First-principles data

orthorhombic KRbO₂ (space group Imm2, #44) was studied in DFT-PBEsol, where its lowest optical phonon at the zone centre (negative if imaginary) equals 114.0 cm⁻¹, its mean lattice thermal conductivity at 300 K equals 2.109 W/(m K) and its mean lattice thermal conductivity at 300 K with a single isotope of each element equals 2.112 W/(m K). triclinic AgAuBr₂Cl₂ (space group P1̄, #2) (-4.5% biaxial strain in (001), no Poisson relaxation) was studied in rVV10, where its lowest optical phonon at the zone centre (negative if imaginary) equals 30.13 cm⁻¹.